First-principles data

r²SCAN run on Ni2BH (#140) finished: formation energy = -0.10 eV atom⁻¹
HSE06+D3 run on TlO (#166) finished: formation energy = -0.57 eV atom⁻¹
r²SCAN run on Mn3GeC (#221) finished: formation energy = -0.10 eV atom⁻¹
r²SCAN run on NaVF3 (#161) finished: formation energy = -3.02 eV atom⁻¹
r²SCAN+rVV10 run on Cs2Pt (Pnma) finished: formation energy = -0.11 eV atom⁻¹
GGA-PBE run on SnSe (P213) finished: formation energy = -0.23 eV atom⁻¹; vs observed: SnSe (Pnma): formation enthalpy -86.4 kJ/mol
r²SCAN run on FeV2S6 (#12) finished: formation energy = -0.77 eV atom⁻¹
r²SCAN run on Li4Fe6O11 (C2/m) finished: formation energy = -1.81 eV atom⁻¹
r²SCAN run on AlTaP2N6 (#15) finished: formation energy = -0.89 eV atom⁻¹
HSEsol run on Cs3SbS3 (#198) finished: formation energy = -1.09 eV atom⁻¹
r²SCAN run on Sr2Mg2Mn2Sn3 (I4mm) finished: formation energy = -0.43 eV atom⁻¹
r²SCAN run on CaAuSb (F-43m) finished: formation energy = -0.92 eV atom⁻¹
r²SCAN run on MgTiH4 (#123) finished: formation energy = -0.36 eV atom⁻¹
r²SCAN run on Zr7H8 (#166) finished: formation energy = -0.47 eV atom⁻¹
r²SCAN run on K2RuTaO6 (#194) finished: formation energy = -2.17 eV atom⁻¹
r²SCANh run on NaCaP (#189) finished: formation energy = -0.98 eV atom⁻¹
r²SCAN run on Na2MgSi (P4/nmm) finished: formation energy = -0.06 eV atom⁻¹
r²SCAN+U run on Y2CoTiO6 (#14) finished: formation energy = -3.28 eV atom⁻¹
r²SCANh run on GaGeTe (#166) finished: formation energy = -0.32 eV atom⁻¹
r²SCAN run on BaCuFeSe3 (#20) finished: formation energy = -1.07 eV atom⁻¹
r²SCAN run on Pa2Mo2O11 (#35) finished: formation energy = -2.85 eV atom⁻¹
GGA-PBEsol run on Nb9Cu (#166) finished: formation energy = 0.07 eV atom⁻¹
HSE run on Zn2NBr (#46) finished: formation energy = -0.43 eV atom⁻¹
r²SCAN run on ordered Mg0.875Zn0.125 (#12) finished: formation energy = 0.02 eV atom⁻¹